DFT results

gas-phase reaction GaMe2(NiPr2) → GaMe2(NHiPr) + propene
functional: transition-state theory on PBE0-D3(BJ)
remark: not checked against measurements
log10 k∞ (s⁻¹) at 200 °C: -16.2
log10 k∞ (s⁻¹) at 300 °C: -11.0
log10 k∞ (s⁻¹) at 400 °C: -7.4

gas-phase dissociative ionization e⁻ + Si(NMe2)2(OH) → Si(NMe2)(OH) + NMe2⁺ + 2 e⁻
functional: B2GP-PLYP-D3(BJ)//ωB97X-D3(BJ)
remark: not checked against measurements; a ground state's spin is unsure; the ion is taken intact, though it has a lower isomer
thermochemical onset at 0 K: 10.69 eV

Cu self-diffusion along the coincidence interface of Cu(111) with N-terminated TiN(111), 4:3 surface unit cells, twist angle 30°, in-plane strain in TiN of -2.4% and -2.4%
functional: RPBE
remark: the same calculation in r2SCAN missed its lab check; an idealized interface; may depend on the cell's width
V_Cu formation energy: 0.18 eV
SIA formation energy of Cu: 1.92 eV

gaseous RuCl3Br⁺, cation of: bromotrichlororuthenium
functional: ωB97M-V//ωB97X-D3(BJ)
GS spin multiplicity: 2

gas-phase reaction Zn(NEtMe)2 + H2O → Zn(NEtMe)(OH) + HNEtMe
functional: ωB97M-V//PBE0-D3(BJ)
remark: not checked against measurements
reaction enthalpy at 298 K: -22.0 kJ mol⁻¹
reaction free energy at 298 K and 1 bar: -34 kJ mol⁻¹
reaction free energy at 500 K and 1 bar: -44 kJ mol⁻¹
reaction free energy at 700 K and 1 bar: -54 kJ mol⁻¹

electron-attachment-induced cleavage of vapor-phase SnH2(C2H4) into neutral SnH(C2H4) and the atomic hydrogen anion
functional: r²SCAN-D4//ωB97X-D3(BJ)
remark: not checked against measurements
thermochemical onset at 0 K: 1.79 eV

vapor-phase elimination of atomic O from ReO2F3 to give ReOF3
functional: PBE0-D3(BJ)//ωB97X-D3(BJ)
remark: not checked against measurements
BDE(0 K): 5.58 eV

wurtzite Al0.75Y0.25N(0001) capacitor with short-circuited Cu(111) electrodes, 8 cation planes thick, ordered alloy with zigzag chains of the rarer cation, fcc Cu strained to fit the film, abrupt single-domain model, at the interface that the polarization points away from
functional: r²SCAN+rVV10
remark: not checked against measurements
distance between the film's outermost cation plane and the first electrode plane: 2.49 Å
vertical buckling in the electrode's terminating layer at the interface: 0.34 Å
areal charge density σ of the nearer electrode half from Bader analysis: 2.68 e/nm²
average net Bader charge of the outermost N in the film: -2.01 e
max. height of film N above the film's terminating cation layer: 0.80 Å

a-HfO2/a-InGa3Zn2O8 interface with a nearby oxygen vacancy, mixed Ga/Hf coordination (2 Ga, 1 Hf), 1.4 Å inside a-InGa3Zn2O8 from interface 1
functional: HISS
remark: one site in one model; the glass itself may hold the carrier; includes a wider rearrangement of the stack; not converged with the cell's size; a lower structure may be missing; the same calculation in HSE06 missed its lab check
thermodynamic charge-state transition energy (+2/0) measured from the valence band top of amorphous InGa3Zn2O8: 3.67 eV

the gas-phase dissociation SiOBr → SiBr + O
functional: CCSD(T)//ωB97X-D3(BJ)
remark: not checked against measurements
BDE(0 K): 5.57 eV

AlNi (space group Pm-3m), self-supporting film (orientation (110), thickness 0.61 nm), slab of 3 atomic layers, ordered N adlayer (8.6 atoms/nm²) on the top surface, 300 K, transport along [1-10]
functional: RPBE on rescaled r²SCAN geometries
remark: not checked against measurements
Sharvin conductance per unit width with EF shifted by -0.2 eV: 3.02 G₀/nm
Sharvin conductance per unit width with EF shifted by -0.1 eV: 3.13 G₀/nm
Sharvin conductance per unit width with EF shifted by +0.1 eV: 3.38 G₀/nm
Sharvin conductance per unit width with EF shifted by +0.2 eV: 2.58 G₀/nm

bare monoclinic HfO2(001), C atom (in CH3; bonded to 3 H, and to Hf of the surface) of reacted AlMe3 (split into C2H6Al (on Hf and O) and CH3 (on Hf)), coverage 0.95 per nm²
functional: r²SCAN on r²SCAN+rVV10 geometries
remark: the surface is metastable, as it has a lower form; other products may be lower
C Bader charge (ground state): -0.48 e
net Bader charge of the core-ionized carbon atom, core-hole charge included: -1.28 e
Bader electron gain ΔN of the adsorbate in response to core ionization (overestimates the transferred charge): 0.26

AuAl2 (space group Fm-3m), C on Au's site
functional: RPBE
remark: not checked against measurements
ΔEf relative to the most stable C site (Au-rich limit set by E_f = 0 for a native defect): 0.60 eV
ΔEf relative to the most stable C site (Al-rich limit set by E_f = 0 for a native defect): 0.00 eV
relative formation energy of C (most stable site = 0) at chemical potentials midway between the two limits: 0.00 eV

reaction C2H2* → 2 CH* on Si-terminated tetragonal MoSi2(112) precovered with 7.3 Si per nm², in-plane cell area 1.24 nm²
functional: harmonic transition-state theory on rev-vdW-DF2
remark: this method missed its lab check on clean surfaces' barriers; the surface itself rearranges; the layer rearranges into a lower form than its reference; the barrier may be too high, as the path starts above the reactants' lowest state; counts from the reactant's rearranged layer; the top may be too high, as its layer is in a higher form than the reactant's; the search may have missed a lower arrangement of the layer
log10 of the forward rate constant in s⁻¹ at 200 °C: -6.5
log10 of the forward rate constant in s⁻¹ at 300 °C: -3.1
log10 of the forward rate constant in s⁻¹ at 400 °C: -0.7

hydroxylated α-cristobalite SiO2(101) (single silanols, 4.9 OH/nm²), band of the O-H stretch of OH bonded to Si (the higher in wavenumber of 2 such; one mode per cell) at the reacting site before the step O-SiH2I* + H2O → O-SiH2(OH)* + HI (earlier: SiH2I2 binds at O-H and loses I as HI), in-plane cell area of 1.6 nm²
functional: GGA-PBEsol
remark: not checked against measurements
surface-normal component of the infrared intensity per cell: 37 km/mol

homolytic cleavage of the W–H bond in gaseous WH
functional: ωB97M-V//ωB97X-D3(BJ)
remark: not checked against measurements; a ground state's spin is unsure
BDE(0 K): 2.87 eV

CH3NHC* dissociation to CH3NC* + H* on the CoAl(110) surface exposing both Al and Co
functional: harmonic transition-state theory on optB88-vdW//rev-vdW-DF2
remark: the same calculation in rev-vdW-DF2 missed its lab check on barriers
log10 of the forward rate constant in s⁻¹ at 200 °C: -0.3
log10 of the forward rate constant in s⁻¹ at 300 °C: 2.0
log10 of the forward rate constant in s⁻¹ at 400 °C: 3.6
log10 of the reverse reaction rate per site in s⁻¹ at unit coverages and 300 °C: -0.2

NbC (space group Fm-3m), vacancy-mediated Co diffusion, substitutional on the Nb site, paired with a Nb vacancy, chemical potentials limited by the elemental phases or spontaneous vacancy formation, competing compounds neglected
functional: r²SCAN
remark: this method missed its lab check; a lower path may be missing; diffusion in real samples may be far faster
activation energy of diffusion with equilibrium vacancies, Nb-rich: 6.93 eV
activation energy of diffusion with equilibrium vacancies, C-rich: 6.87 eV

gaseous Mo(cod)(CO), name: carbonyl(1,5-cyclooctadiene)molybdenum
functional: ωB97M-V//ωB97X-D3(BJ)
E(cation//cation) − E(cation//neutral): -0.50 eV
E(anion, optimized) − E(anion, neutral geometry): -0.59 eV

amorphous Al2O3 with 7.2 OH/nm², reaction Hf(NEtMe)4 → Hf(NEtMe)3* + NEtMe* (Hf(NEtMe)4 = tetrakis(ethylmethylamido)hafnium), 10 Pa gas pressure, 2.22 nm² cell
functional: transition-state theory on r²SCAN+rVV10
remark: this method missed its lab check on sticking probabilities; includes a surface proton's move; one patch of a glass that a learned potential made; the product can fall back, so it assumes a further step that takes 1 s; the slab has a lower form; with estimated vibrations
log10 of the net rate per site in s⁻¹ at 150 °C, ignoring competing reactions: -2.9
log10 of the net rate per site in s⁻¹ at 250 °C, ignoring competing reactions: -5.6
log10 of the net rate per site in s⁻¹ at 350 °C, ignoring competing reactions: -7.6
log10 of the net rate per site in s⁻¹ at 450 °C, ignoring competing reactions: -9.0

gas-phase reaction Zn(acac)2(OH2) → Zn(acac)2 + H2O, acac: acetylacetonato
functional: r²SCAN-D4//PBE0-D3(BJ)
remark: not checked against measurements; a ligand is only loosely held
ΔH_diss(298 K) of the bond: 24.3 kJ mol⁻¹

amorphous ternary oxide containing indium and gallium in a mole ratio of 3 to 1, Ga atom (bonded to 5 O at 1.89 to 2.24 Å), undefected host, quenched structure no. 2
functional: r²SCAN
remark: such values missed their lab check; a learned potential made the glass
gallium-71 quadrupolar coupling C_Q: -14.5 MHz
EFG tensor asymmetry: 0.13

low-density amorphous structure of InGaZnO4 at 5.53 grams per cubic centimetre, O atom (of a hydroxyl; neighbours Ga at 1.98 Å (which has 5 O), Zn at 2.04 Å (5 O), Ga at 2.26 Å (5 O); H at 0.967 Å; 0.97 Å from the defect) at interstitial H (charge +1; as a hydroxyl; nearest metals Zn at 2.4 Å, Ga at 2.6 Å, Ga at 2.6 Å, In at 3.1 Å and Zn at 3.2 Å)
functional: HSE06 on r²SCAN geometries
remark: such values missed their lab check; a learned potential made the glass
¹⁷O quadrupolar coupling constant C_Q: -6.29 MHz
EFG tensor asymmetry: 0.54

amorphous ternary oxide containing gallium and zinc in a mole ratio of 2 to 1, Ga atom (neighbours O at 1.83, 1.88 and 1.90 Å; H at 1.84 Å; nearest metal Ga at 2.75 Å; 1.64 Å from the defect) at an O vacancy holding one H (charge 0; as H on metal; the missing O was bonded to 3 Ga; nearest metals Ga at 1.6 Å, Ga at 1.9 Å, Ga at 2.1 Å, Ga at 3.6 Å and Ga at 3.6 Å)
functional: r²SCAN
remark: not checked against measurements; a learned potential made the glass; this method's Ga and In couplings were 30 to 70% too small in two measured radicals; the isotropic part lacks core polarization; this form is never the stable one in HSE06
⁶⁹Ga isotropic HFC constant: 1008 MHz
principal ⁶⁹Ga hyperfine coupling constant of smallest magnitude: 968 MHz
⁶⁹Ga hyperfine principal value (intermediate in magnitude): 972 MHz
principal ⁶⁹Ga HFCC (largest in magnitude): 1085 MHz